DFT results

- TmVO3 (space group Pnma), at 600 K: r2SCAN+U lattice thermal conductivity along the a axis 3.3 W m⁻¹ K⁻¹, κ_L,b 2.9 W m⁻¹ K⁻¹, c-axis lattice thermal conductivity 3.1 W m⁻¹ K⁻¹
- Cr3Se3S (space group Cm, #8), T/K = 600: r2SCAN (remark: metallic, and in good metals electrons carry most of the heat; the lattice part leaves out scattering by electrons, so may be too high) lattice thermal conductivity along the a axis 2.0 W m⁻¹ K⁻¹, κ_L,b 3.3 W m⁻¹ K⁻¹, c-axis lattice thermal conductivity 2.0 W m⁻¹ K⁻¹
- BaCaAs2 (space group P-6m2), at 600 K: r2SCAN+rVV10 lattice thermal conductivity along the a axis 2.1 W m⁻¹ K⁻¹, κ_L,b 2.1 W m⁻¹ K⁻¹, c-axis lattice thermal conductivity 2.1 W m⁻¹ K⁻¹
- Mg4ZrN4 (space group P-1, #2), T/K = 600: r2SCAN lattice thermal conductivity along the a axis 3.3 W m⁻¹ K⁻¹, κ_L,b 3.5 W m⁻¹ K⁻¹, c-axis lattice thermal conductivity 3.2 W m⁻¹ K⁻¹